Computed values

According to Meep, on PBEsol, orthorhombic LaAg<sub>4</sub>Ga<sub>2</sub> (Cmmm, #65) (gap: HSE06, wavelength: 193, period: 100, width: 30, height: 150) has an extinction ratio of the wire grid at 193 nm of 8.9 dB and a wire-grid transmittance T at λ = 193 nm of 24 %.